formula	system	theory	remark	log10 of the reaction probability per collision from the gas (300 °C, if the layer doesn't block it)
the reaction Ru(C6H6)(tmm)* → Ru(CH2C(CH)CH2)(C6H6)* + H* on Ru(0001) precovered with 10.1 H per nm²	1.59 nm² cell, tmm: trimethylenemethane	harmonic transition-state theory on rev-vdW-DF2	this method missed its lab check on clean surfaces' barriers; the search may have missed a lower arrangement of the layer; any barrier to entering the layer is left out; may be too fast, as any rise to the separated fragments isn't counted	0.0
reaction Ir(C2H4)2(Cp)* → Ir(C2H4)(Cp)* + C2H4* on Ir(111) precovered with 7.4 O per nm²	supercell area of 1.61 nm²	harmonic transition-state theory on optB88-vdW//rev-vdW-DF2	the same calculation in rev-vdW-DF2 missed its lab check on clean surfaces' barriers; the barrier may be far too high, as the path may not begin at the reactant's lowest pose; any barrier to entering the layer is left out; DFT didn't follow the whole path; may be too fast, as any rise to the separated fragments isn't counted	-1.9
the reaction (CH3)2NNH2* → N(CH3)2* + NH2* on Mo(110) precovered with 1.7 PhEt per nm²	1.75 nm² cell, PhEt: ethylbenzene	harmonic transition-state theory on rev-vdW-DF2	this method missed its lab check on clean surfaces' barriers; the search may have missed a lower arrangement of the layer; any barrier to entering the layer is left out; may be too fast, as any rise to the separated fragments isn't counted	0.0
reaction Rh(cod)(Cp)* → Rh(Cp)* + cod* on Rh(111) precovered with 1.3 (Cp) per nm²	1.57 nm² cell, cod: 1,5-cyclooctadiene	harmonic transition-state theory on RPBE//rev-vdW-DF2	DFT didn't follow the whole path; may be too fast, as any rise to the separated fragments isn't counted	-26.5
elementary step CoH(PF3)4* → Co(PF3)4* + H* on CoSi(100) (Co/Si termination, CH3 precoverage 5.1 nm⁻²)	supercell area of 1.56 nm²	harmonic transition-state theory on RPBE//rev-vdW-DF2	the barrier may be too high, as the path starts above the reactants' lowest state; may be too fast, as any rise to the separated fragments isn't counted	-23.2